DFT-r2SCAN gives Ni substituting for Cu in CaCuAs [P31m] (1 in 9) a substitution energy of 0.39 eV.